{"compound": "HfZrN2", "space_group": "P63/mmc", "method": "PET-OMat-S (machine-learned potential)", "volume [Å³ per atom]": 12}